When Sn3CeS8 (space group Pm-3m, cubic) is calculated with DFT-PBEsol, the formation energy is -0.38 eV per atom. When Ba6GaBi2 (space group P-62m) is calculated with DFT-PBEsol, the formation energy is -0.63 eV per atom.